We ran r2SCAN on $\mathrm{Nb_{La}}$ in cubic lanthanum sesquioxide (substitutional on Wyckoff letter d (multiplicity 24), surrounded by 6 oxygen atoms averaging 2.45 Å away) and found that its nearest-neighbour distance d$_{NN}$ of Nb (neighbour: O), charge -1 is 1.98 angstrom, its magnitude of the Nb displacement from its lattice site for defect charge -1 is 0.78 angstrom, its nearest-neighbour distance d$_{NN}$ of Nb (neighbour: O), charge -2 is 1.97 angstrom and its magnitude of the Nb displacement from its lattice site for defect charge -2 is 0.77 angstrom.
We ran r2SCAN on $\mathrm{Nb_{Ge}}$ in tetragonal germanium(IV) oxide (remark: this charge state isn't settled) and found that its nearest-neighbour distance d$_{NN}$ of Nb (neighbour: O), charge 0 is 1.98 angstrom and its magnitude of the Nb displacement from its lattice site for defect charge 0 is 0.00 angstrom.